- Ir [Fm-3m], cleavage through a sheet of Ru on Ir sites in the (111) plane, 3.91 Ru per nm² or 1 per 4 primitive cells of the plane, neutral cell, cut between atomic planes 2.22 Å apart: RPBE on rescaled r²SCAN geometries (remark: not checked against measurements; may be of another magnetic state) change in unrelaxed cleavage energy per Ru atom with respect to the pristine crystal 0.31 eV, critical stress σc for rigid cleavage, estimated at the r²SCAN peak-stress opening 38.3 GPa, relative change in peak traction compared with the pure crystal, estimated at the r2SCAN peak opening 2.6 %